{"formula": "tetragonal RaSrTi2O6", "sg": "I4mm, no. 107", "xc": "r2SCAN+rVV10", "density [g/cm³]": 6.61, "energy above competing phases [meV/atom]": 27, "cohesive energy [eV/atom]": 6.48}
{"formula": "orthorhombic Rb2Cu2SnTe4", "sg": "Fmm2, no. 42", "xc": "DFT-r2SCAN", "density [g/cm³]": 5.40, "energy above competing phases [meV/atom]": 30, "cohesive energy [eV/atom]": 2.97}